Relaxed structures from a DFT study of N2H4 adsorbed on Rh(111) precovered with 1.9 (MeCp) per nm²

They can include metastable forms and reference structures, such as a clean host or a free molecule. Learned potentials proposed many of the starting structures, and made any amorphous part.

A slab (C18H25N2Rh100), relaxed in rev-vdW-DF2 with the first 50 atoms held:
145
Lattice="13.4753 0 0 -6.7377 11.67 0 0 0 25" pbc="T T F"
Rh 0 1.556 6
Rh 2.695 1.556 6
Rh 5.39 1.556 6
Rh 8.085 1.556 6
Rh 10.78 1.556 6
Rh -1.347 3.89 6
Rh 1.348 3.89 6
Rh 4.043 3.89 6
Rh 6.738 3.89 6
Rh 9.433 3.89 6
Rh -2.695 6.224 6
Rh 0 6.224 6
Rh 2.695 6.224 6
Rh 5.39 6.224 6
Rh 8.085 6.224 6
Rh -4.043 8.558 6
Rh -1.347 8.558 6
Rh 1.348 8.558 6
Rh 4.043 8.558 6
Rh 6.738 8.558 6
Rh -5.39 10.892 6
Rh -2.695 10.892 6
Rh 0 10.892 6
Rh 2.695 10.892 6
Rh 5.39 10.892 6
Rh 1.348 0.778 8.2
Rh 4.043 0.778 8.2
Rh 6.738 0.778 8.2
Rh 9.433 0.778 8.2
Rh 12.128 0.778 8.2
Rh 0 3.112 8.2
Rh 2.695 3.112 8.2
Rh 5.39 3.112 8.2
Rh 8.085 3.112 8.2
Rh 10.78 3.112 8.2
Rh -1.347 5.446 8.2
Rh 1.348 5.446 8.2
Rh 4.043 5.446 8.2
Rh 6.738 5.446 8.2
Rh 9.433 5.446 8.2
Rh -2.695 7.78 8.2
Rh 0 7.78 8.2
Rh 2.695 7.78 8.2
Rh 5.39 7.78 8.2
Rh 8.085 7.78 8.2
Rh -4.043 10.114 8.2
Rh -1.347 10.114 8.2
Rh 1.348 10.114 8.2
Rh 4.043 10.114 8.2
Rh 6.738 10.114 8.2
Rh 1.35 2.334 10.344
Rh 9.426 2.334 10.348
Rh -1.347 2.341 10.368
Rh 4.045 2.349 10.377
Rh 6.733 2.351 10.37
Rh -2.687 4.672 10.372
Rh -0.005 4.677 10.376
Rh 2.707 4.662 10.374
Rh 5.392 4.671 10.375
Rh 8.071 4.672 10.38
Rh -1.347 7.013 10.361
Rh 1.355 7.012 10.384
Rh 4.05 6.996 10.36
Rh 6.731 7.01 10.396
Rh 9.424 7.008 10.365
Rh -5.389 9.335 10.377
Rh -2.693 9.331 10.377
Rh 0.002 9.335 10.374
Rh 2.685 9.324 10.379
Rh 5.405 9.322 10.37
Rh -6.717 11.658 10.368
Rh -4.046 11.661 10.379
Rh -1.342 11.667 10.381
Rh 1.329 11.664 10.373
Rh 4.044 11.66 10.356
Rh 5.395 1.544 12.503
Rh 10.771 1.549 12.515
Rh -0.001 1.566 12.504
Rh 2.669 1.57 12.515
Rh 8.104 1.569 12.518
Rh 1.337 3.879 12.517
Rh 9.436 3.877 12.514
Rh -2.694 6.229 12.519
Rh -0.002 6.204 12.513
Rh 2.679 6.226 12.511
Rh 8.112 6.207 12.503
Rh 4.045 8.55 12.507
Rh -2.696 10.929 12.5
Rh 2.72 10.918 12.504
Rh 5.362 10.909 12.499
Rh -1.353 3.885 12.634
Rh 5.377 6.227 12.595
Rh -1.345 8.544 12.595
Rh -4.034 8.553 12.588
Rh 4.012 3.876 12.729
Rh 6.743 3.879 12.72
Rh 1.372 8.552 12.727
Rh 6.728 8.567 12.71
Rh -5.392 10.924 12.733
Rh 0.006 10.907 12.709
C 5.383 5.685 14.634
C -0.861 8.815 14.632
C -4.485 8.851 14.626
C 6.062 3.409 14.744
C 4.187 4.823 14.706
C 6.544 4.763 14.702
C 0.502 8.248 14.71
C 7.632 8.278 14.687
C 6.671 9.345 14.742
C -4.665 10.317 14.705
C -0.689 10.284 14.693
C 0.716 10.588 14.736
C 4.577 3.439 14.784
N -1.365 3.859 14.75
C 1.472 9.31 14.779
C -6.069 10.633 14.787
H -0.945 2.974 15.059
H 10.255 3.251 15.095
H -0.743 4.611 15.071
H 10.429 4.859 15.059
H 7.517 5.067 15.094
H 3.227 5.194 15.076
H 0.691 7.244 15.096
H 7.456 7.275 15.072
H -1.467 10.947 15.074
H -3.888 10.979 15.094
H 12.559 0.372 15.222
H 4.059 1.377 15.189
H 6.624 2.571 15.163
H 5.392 6.625 15.197
H -1.666 8.334 15.197
H -3.682 8.368 15.192
H 5.671 9.251 15.17
H 3.471 10.011 15.21
H 1.138 11.506 15.152
H 3.265 8.242 15.347
H 0.736 1.033 15.398
H 2.719 2.53 15.404
C 0.112 0.138 15.546
C 3.803 2.392 15.536
N 10.851 4.009 15.472
C 2.777 9.214 15.521
H 4.036 2.456 16.616
H 2.596 9.323 16.608
H -6.65 11.576 16.628

A slab (C18H25N2Rh100), relaxed in rev-vdW-DF2 with the first 50 atoms held:
145
Lattice="13.4753 0 0 -6.7377 11.67 0 0 0 25" pbc="T T F"
Rh 0 1.556 6
Rh 2.695 1.556 6
Rh 5.39 1.556 6
Rh 8.085 1.556 6
Rh 10.78 1.556 6
Rh -1.347 3.89 6
Rh 1.348 3.89 6
Rh 4.043 3.89 6
Rh 6.738 3.89 6
Rh 9.433 3.89 6
Rh -2.695 6.224 6
Rh 0 6.224 6
Rh 2.695 6.224 6
Rh 5.39 6.224 6
Rh 8.085 6.224 6
Rh -4.043 8.558 6
Rh -1.347 8.558 6
Rh 1.348 8.558 6
Rh 4.043 8.558 6
Rh 6.738 8.558 6
Rh -5.39 10.892 6
Rh -2.695 10.892 6
Rh 0 10.892 6
Rh 2.695 10.892 6
Rh 5.39 10.892 6
Rh 1.348 0.778 8.2
Rh 4.043 0.778 8.2
Rh 6.738 0.778 8.2
Rh 9.433 0.778 8.2
Rh 12.128 0.778 8.2
Rh 0 3.112 8.2
Rh 2.695 3.112 8.2
Rh 5.39 3.112 8.2
Rh 8.085 3.112 8.2
Rh 10.78 3.112 8.2
Rh -1.347 5.446 8.2
Rh 1.348 5.446 8.2
Rh 4.043 5.446 8.2
Rh 6.738 5.446 8.2
Rh 9.433 5.446 8.2
Rh -2.695 7.78 8.2
Rh 0 7.78 8.2
Rh 2.695 7.78 8.2
Rh 5.39 7.78 8.2
Rh 8.085 7.78 8.2
Rh -4.043 10.114 8.2
Rh -1.347 10.114 8.2
Rh 1.348 10.114 8.2
Rh 4.043 10.114 8.2
Rh 6.738 10.114 8.2
Rh 5.382 4.675 10.341
Rh 10.793 -0.001 10.374
Rh 13.465 0.004 10.374
Rh -1.345 2.346 10.363
Rh 1.354 2.348 10.383
Rh 4.053 2.324 10.366
Rh 6.724 2.321 10.369
Rh 9.429 2.346 10.385
Rh -2.692 4.665 10.378
Rh 0.004 4.668 10.376
Rh 2.684 4.662 10.374
Rh 8.078 4.663 10.355
Rh -1.332 7.005 10.364
Rh 1.339 6.998 10.369
Rh 4.034 7.02 10.384
Rh 6.747 7.004 10.393
Rh 9.432 6.998 10.367
Rh -2.695 9.343 10.367
Rh 0.008 9.349 10.372
Rh 2.707 9.329 10.369
Rh 5.391 9.336 10.377
Rh 8.078 9.332 10.361
Rh -4.041 11.662 10.365
Rh -1.344 11.668 10.371
Rh 1.345 11.661 10.379
Rh -0.003 1.547 12.502
Rh 2.687 1.564 12.503
Rh 8.106 1.57 12.507
Rh 10.777 1.572 12.522
Rh 4.051 3.888 12.512
Rh 6.697 3.886 12.498
Rh 2.706 6.226 12.507
Rh 5.381 6.189 12.505
Rh -2.689 6.262 12.484
Rh -1.343 8.549 12.506
Rh -4.044 8.565 12.521
Rh 1.354 8.563 12.509
Rh -5.369 10.901 12.504
Rh 2.688 10.899 12.504
Rh -1.347 3.885 12.615
Rh 9.429 3.896 12.599
Rh 8.085 6.217 12.595
Rh 6.745 8.554 12.605
Rh -2.713 10.879 12.618
Rh 5.386 1.564 12.716
Rh 1.352 3.873 12.742
Rh 0.001 6.246 12.7
Rh 4.039 8.539 12.747
Rh 0.01 10.879 12.698
Rh 5.396 10.914 12.693
C -0.839 4.217 14.644
C 6.24 8.862 14.638
C 4.694 0.925 14.693
C 6.098 1.231 14.734
N 8.993 4.384 14.663
C 1.48 4.714 14.747
C -0.665 5.688 14.691
N 8.518 5.772 14.659
C 0.741 5.993 14.721
C 6.093 10.334 14.678
C -0.859 10.557 14.68
C 4.694 10.668 14.721
C -2.237 11.121 14.663
C 0.105 11.624 14.727
C 0.526 3.635 14.759
H 8.175 3.782 14.839
H 9.325 6.384 14.849
C 4.864 8.303 14.758
C 3.932 9.404 14.75
H 5.195 6.173 15.044
H 6.891 10.983 15.044
H 0.04 1.559 15.104
H 3.923 1.589 15.09
H -1.438 6.364 15.063
H 1.162 6.922 15.113
H -0.67 9.549 15.058
H 1.114 11.535 15.135
H 4.289 11.602 15.114
H 6.507 2.144 15.171
H -1.633 3.741 15.239
H 2.488 4.629 15.159
H 7.047 8.405 15.228
H 2.925 9.342 15.171
H 1.754 1.958 15.382
H 9.708 4.238 15.39
H 7.782 5.914 15.366
H -3.388 9.429 15.375
H -4.261 10.977 15.422
C 0.727 2.335 15.486
H 3.566 6.729 15.477
C 4.627 7.013 15.491
C -3.277 10.508 15.575
H 4.944 7.122 16.547
H 0.51 2.475 16.564
H -2.989 10.642 16.637

A slab (C18H25N2Rh100), relaxed in rev-vdW-DF2 with the first 50 atoms held:
145
Lattice="13.4753 0 0 -6.7377 11.67 0 0 0 25" pbc="T T F"
Rh 0 1.556 6
Rh 2.695 1.556 6
Rh 5.39 1.556 6
Rh 8.085 1.556 6
Rh 10.78 1.556 6
Rh -1.347 3.89 6
Rh 1.348 3.89 6
Rh 4.043 3.89 6
Rh 6.738 3.89 6
Rh 9.433 3.89 6
Rh -2.695 6.224 6
Rh 0 6.224 6
Rh 2.695 6.224 6
Rh 5.39 6.224 6
Rh 8.085 6.224 6
Rh -4.043 8.558 6
Rh -1.347 8.558 6
Rh 1.348 8.558 6
Rh 4.043 8.558 6
Rh 6.738 8.558 6
Rh -5.39 10.892 6
Rh -2.695 10.892 6
Rh 0 10.892 6
Rh 2.695 10.892 6
Rh 5.39 10.892 6
Rh 1.348 0.778 8.2
Rh 4.043 0.778 8.2
Rh 6.738 0.778 8.2
Rh 9.433 0.778 8.2
Rh 12.128 0.778 8.2
Rh 0 3.112 8.2
Rh 2.695 3.112 8.2
Rh 5.39 3.112 8.2
Rh 8.085 3.112 8.2
Rh 10.78 3.112 8.2
Rh -1.347 5.446 8.2
Rh 1.348 5.446 8.2
Rh 4.043 5.446 8.2
Rh 6.738 5.446 8.2
Rh 9.433 5.446 8.2
Rh -2.695 7.78 8.2
Rh 0 7.78 8.2
Rh 2.695 7.78 8.2
Rh 5.39 7.78 8.2
Rh 8.085 7.78 8.2
Rh -4.043 10.114 8.2
Rh -1.347 10.114 8.2
Rh 1.348 10.114 8.2
Rh 4.043 10.114 8.2
Rh 6.738 10.114 8.2
Rh 5.392 0.001 10.343
Rh 9.431 6.996 10.345
Rh -0.006 0.017 10.372
Rh 2.692 0.023 10.371
Rh 8.086 0.018 10.38
Rh 10.779 0.012 10.364
Rh 1.348 2.334 10.378
Rh 4.031 2.337 10.38
Rh 6.747 2.33 10.368
Rh 9.434 2.334 10.38
Rh 12.132 2.323 10.398
Rh 0.003 4.655 10.362
Rh 2.692 4.67 10.38
Rh 5.39 4.672 10.387
Rh 8.097 4.657 10.366
Rh 10.778 4.655 10.376
Rh -1.339 7.006 10.374
Rh 1.359 6.995 10.357
Rh 4.044 7 10.374
Rh 6.722 6.99 10.371
Rh -2.686 9.334 10.365
Rh 0.007 9.331 10.375
Rh 2.71 9.335 10.376
Rh 5.373 9.335 10.38
Rh 8.076 9.344 10.355
Rh 5.39 1.524 12.516
Rh -1.348 3.926 12.502
Rh 4.071 3.869 12.504
Rh 6.729 3.891 12.504
Rh -2.704 6.24 12.514
Rh 0.007 6.224 12.516
Rh 8.105 6.243 12.509
Rh -4.053 8.558 12.515
Rh 1.332 8.566 12.505
Rh 6.769 8.572 12.504
Rh -5.393 10.859 12.5
Rh -2.688 10.887 12.503
Rh -0.018 10.889 12.516
Rh 2.692 10.874 12.506
Rh 5.38 10.902 12.516
Rh 10.762 1.538 12.62
Rh 1.342 3.902 12.598
Rh 2.685 6.233 12.598
Rh -1.352 8.559 12.633
Rh -0.002 1.542 12.71
Rh 2.718 1.541 12.73
Rh 8.063 1.534 12.735
Rh 9.436 3.913 12.693
Rh 5.407 6.217 12.698
Rh 4.053 8.579 12.739
C 1.356 3.347 14.632
C 3.18 6.488 14.634
C 0.659 1.08 14.74
C 10.209 1.857 14.651
C 0.193 2.438 14.693
C 7.904 2.424 14.732
C 2.549 2.476 14.705
C 10.074 3.334 14.688
C 8.677 3.68 14.711
C 4.541 5.906 14.686
C 5.503 6.972 14.731
C 3.368 7.952 14.719
N -1.372 8.561 14.75
C 2.143 1.095 14.784
C 8.825 1.316 14.759
C 4.773 8.264 14.783
H 6.889 2.371 15.13
H -0.769 2.767 15.084
H 3.508 2.831 15.088
H 10.861 3.988 15.068
H 8.278 4.617 15.103
H 4.733 4.897 15.057
H -1.411 6.606 15.06
H 6.512 6.879 15.14
H -2.868 7.306 15.094
H 2.59 8.606 15.118
H -0.403 8.687 15.067
H -1.897 9.386 15.063
H 2.425 10.872 15.074
H 0.089 0.249 15.162
H 10.995 1.373 15.246
H 1.327 4.283 15.199
H 2.365 6.026 15.2
H 6.401 9.61 15.235
H -4.121 10.696 15.212
H 3.989 0.159 15.397
H 4.785 10.356 15.351
H 0.761 11.411 15.414
C 2.904 0.039 15.541
C 8.558 0.029 15.487
N -1.911 7.413 15.472
C 5.355 9.432 15.533
H 2.684 0.124 16.622
H 8.825 0.143 16.556
H 5.339 9.223 16.62

A slab (C18H25N2Rh100), relaxed in rev-vdW-DF2 with the first 50 atoms held:
145
Lattice="13.4753 0 0 -6.7377 11.67 0 0 0 25" pbc="T T F"
Rh 0 1.556 6
Rh 2.695 1.556 6
Rh 5.39 1.556 6
Rh 8.085 1.556 6
Rh 10.78 1.556 6
Rh -1.347 3.89 6
Rh 1.348 3.89 6
Rh 4.043 3.89 6
Rh 6.738 3.89 6
Rh 9.433 3.89 6
Rh -2.695 6.224 6
Rh 0 6.224 6
Rh 2.695 6.224 6
Rh 5.39 6.224 6
Rh 8.085 6.224 6
Rh -4.043 8.558 6
Rh -1.347 8.558 6
Rh 1.348 8.558 6
Rh 4.043 8.558 6
Rh 6.738 8.558 6
Rh -5.39 10.892 6
Rh -2.695 10.892 6
Rh 0 10.892 6
Rh 2.695 10.892 6
Rh 5.39 10.892 6
Rh 1.348 0.778 8.2
Rh 4.043 0.778 8.2
Rh 6.738 0.778 8.2
Rh 9.433 0.778 8.2
Rh 12.128 0.778 8.2
Rh 0 3.112 8.2
Rh 2.695 3.112 8.2
Rh 5.39 3.112 8.2
Rh 8.085 3.112 8.2
Rh 10.78 3.112 8.2
Rh -1.347 5.446 8.2
Rh 1.348 5.446 8.2
Rh 4.043 5.446 8.2
Rh 6.738 5.446 8.2
Rh 9.433 5.446 8.2
Rh -2.695 7.78 8.2
Rh 0 7.78 8.2
Rh 2.695 7.78 8.2
Rh 5.39 7.78 8.2
Rh 8.085 7.78 8.2
Rh -4.043 10.114 8.2
Rh -1.347 10.114 8.2
Rh 1.348 10.114 8.2
Rh 4.043 10.114 8.2
Rh 6.738 10.114 8.2
Rh 6.738 7.01 10.348
Rh -5.389 9.34 10.339
Rh 10.779 0.001 10.376
Rh 13.462 0.004 10.378
Rh 1.344 2.334 10.368
Rh 4.057 2.324 10.365
Rh 6.732 2.316 10.366
Rh 9.437 2.322 10.362
Rh 12.12 2.343 10.388
Rh -2.675 4.656 10.376
Rh -0.001 4.669 10.373
Rh 2.691 4.663 10.363
Rh 5.391 4.669 10.359
Rh 8.094 4.669 10.369
Rh -1.331 6.997 10.381
Rh 1.34 7.004 10.383
Rh 4.055 6.998 10.395
Rh 9.431 6.992 10.386
Rh -2.694 9.347 10.378
Rh -0.001 9.344 10.362
Rh 2.692 9.35 10.375
Rh 5.382 9.361 10.372
Rh -4.029 11.664 10.368
Rh -1.349 11.667 10.377
Rh 1.349 11.655 10.391
Rh 0.024 1.538 12.498
Rh 2.679 1.57 12.495
Rh 8.079 1.585 12.496
Rh 4.047 3.898 12.513
Rh 6.742 3.864 12.493
Rh 9.428 3.886 12.52
Rh -2.722 6.232 12.509
Rh 2.717 6.241 12.52
Rh -1.359 8.546 12.506
Rh 4.033 8.539 12.507
Rh -4.059 8.554 12.524
Rh 1.331 8.566 12.522
Rh 6.75 8.583 12.489
Rh -5.397 10.868 12.509
Rh 10.771 1.566 12.588
Rh 1.371 3.888 12.576
Rh 5.392 6.232 12.605
Rh 8.079 6.22 12.6
Rh -0.022 10.875 12.601
Rh 5.381 1.57 12.708
Rh -1.346 3.899 12.718
Rh 0.008 6.25 12.738
Rh -2.734 10.879 12.734
Rh 2.683 10.882 12.707
Rh 5.4 10.878 12.747
C 10.783 1.043 14.627
C 0.966 4.154 14.619
C -0.524 11.169 14.638
C 11.953 0.139 14.713
C 9.597 0.167 14.682
C 6.041 0.972 14.693
C 4.637 1.278 14.73
C -0.394 3.582 14.687
H 5.976 4.927 14.734
C 0.79 5.618 14.699
N 6.053 5.956 14.661
N 7.479 6.286 14.661
C 3.284 10.465 14.744
C -1.892 10.611 14.72
C 3.879 0.005 14.778
C -1.352 4.651 14.755
C -0.612 5.937 14.799
C 4.766 10.442 14.793
H 7.576 7.278 14.918
H 8.639 0.528 15.052
H 12.919 0.457 15.112
H 6.815 1.646 15.065
H 4.217 2.202 15.137
H -0.572 2.577 15.064
H 1.58 6.28 15.063
H -2.09 9.615 15.116
H 1.868 0.698 15.189
H 10.771 1.989 15.181
H 1.791 3.671 15.156
H -2.351 4.558 15.189
H -2.164 7.375 15.243
H 2.69 9.65 15.165
H 0.279 10.688 15.21
H 8.001 5.689 15.317
H 5.085 8.385 15.296
H 5.563 6.409 15.445
H 6.561 9.398 15.392
H -4.648 10.608 15.357
H -0.5 7.988 15.455
C -4.166 11.585 15.518
C -1.147 7.107 15.575
C 5.477 9.375 15.58
H 2.748 0.044 16.604
H -1.191 6.853 16.652
H 5.301 9.524 16.663
